DFT results

carbon substituting for silicon with added fluorine close to the interface of SiO2 with the (0001) and (000-1) faces of 4H-SiC (5.8 Å inside 4H-SiC from interface 1, SiO2/4H-SiC on the (0001) Si face) was studied in HSE06 (remark: one site in one model), where its total spin moment in charge state 0 equals 1 μB and its highest Hirshfeld atomic spin density, on C, q = 0 equals 0.47 μB.

Within HSE06, oxygen vacancy (V_O) close to the interface between amorphous La2O3 and amorphous HfO2 (4.9 Å deep in the a-La2O3 layer measured from interface 1, bonded to 4 La) (remark: one site in one model) is found to have a total spin moment in charge state -2 of 0.00 μB, a shortest La–La internuclear distance across the vacancy with defect charge q = -2 of 3.79 angstrom and a highest Hirshfeld atomic spin density, on La, q = -2 of -0.18 μB.

single H2 on free-standing 1L 1H-MoS2 (one molecule) with one Mo and all six of its S neighbours missing (transition-state structure for through-plane transport) was studied in RPBE-D3(0) on r2SCAN+rVV10 geometries (remark: the gas bonds to the opening on its way, and may stay there; the molecule splits and forms again on the way; the molecule can also react with the sheet), where its total spin moment M_s equals 4 μB.

defect complex of C_O and H near the interface of amorphous Al2O3 on amorphous InGaZnO4 (depth in a-InGaZnO4 = 3.5 Å, relative to interface 2) was studied in HSE06 (remark: one site in one model; the passivant doesn't stay bonded at the defect), where its total spin moment in charge state +7 equals 0.00 μB.

Within HSE06, interstitial O near the interface of SiO2 with GaN of either polarity (0.2 Å into the GaN from interface 1, the Ga face, (0001), of GaN against SiO2, bonded to 2 Ga + 1 N at charge +2, bonded to 3 Ga at charge -2) (remark: one site in one model) is found to have a total spin moment in charge state 0 of 0.00 μB, a d_min of the O atom (bond to N, q = 0) of 1.491 angstrom and a Q(O) from IAO analysis, charge state 0 of -0.49 e.

a regular Si-Si bond with added H and OH near the interface of SiO2 on Si(001) (model 3) (1.6 Å from interface 1 on the Si side) was studied in HSE06 (remark: one site in one model; its rebonding leaves an atom further out short of a bond; its depth differs with its charge), where its total spin moment in charge state +1 equals 1 μB and its highest Hirshfeld atomic spin density, on Si, q = +1 equals 0.54 μB.

Zr on Si's site near the interface of Hf0.5Zr0.5O2/SiO2 on Si(001) (d = 0.6 Å on the amorphous Hf0.5Zr0.5O2 side of interface 3 (second SiO2/Hf0.5Zr0.5O2 interface), coordinated by 4 O) was studied in HSE06 (remark: one site in one model), where its total spin moment in charge state 0 equals 0.00 μB, its d_min of the Zr atom (bond to O, q = 0) equals 1.883 angstrom and its Q(Zr) from IAO analysis, charge state 0 equals 1.63 e.

interstitial H near the orthorhombic Hf0.5Zr0.5O2(100)/amorphous Al2O3 interface (host a-Al2O3, depth from interface 1: 1.4 Å, bonded neighbors: 1 O at q = +1, 1 Hf and 1 Zr at q = -1) was studied in HSE06 (remark: one site in one model; its depth differs with its charge), where its total spin moment in charge state -1 equals 0.00 μB, its d_min of the H atom (bond to Hf, q = -1) equals 1.935 angstrom and its Q(H) from IAO analysis, charge state -1 equals -0.26 e.

near-interface O interstitial in the m-HfO2(001)/a-SiO2 stack (2.1 Å into the monoclinic HfO2 from interface 1, bonded to 1 O at charge +2, bonded to 1 Hf + 2 Si at charge -2) was studied in HSE06 (remark: one site in one model; the defect moves or rebonds away from this site), where its total spin moment in charge state -2 equals 0.00 μB, its d_min of the O atom (bond to Si, q = -2) equals 1.618 angstrom and its Q(O) from IAO analysis, charge state -2 equals -0.86 e.

Within HSE06, Fe-for-Zr substitution in a freestanding 1T-phase ZrSe2 monolayer (remark: the spin is unsure; a carrier spreads over the cell; such sites, shapes and spins missed their lab check) is found to have a M_tot (spin only, q = 0) of 6 μB.

an N vacancy with added OH near the interface of Si3N4 on the polar faces of GaN (depth 1.2 Å in a-Si3N4 from interface 1 with the Ga face (0001) of GaN) was studied in HSE06 (remark: one site in one model; the passivant doesn't stay bonded at the defect), where its total spin moment in charge state +1 equals 1 μB and its highest Hirshfeld atomic spin density, on Ga, q = +1 equals 0.33 μB.

B on Si's site with added H near the interface of SiO2 on Si0.75Ge0.25(001) strained to Si (3.5 Å into the Si0.75Ge0.25 from interface 1) was studied in HSE06 (remark: one site in one model), where its total spin moment in charge state -1 equals 1 μB and its highest Hirshfeld atomic spin density, on Ge, q = -1 equals 0.33 μB.